Simulation summary

Crystal; Space group; Functional; Longest Al bond length in the first coordination shell [Å]
TiPtCuAl₃; Amm2, #38; r²SCAN; 2.841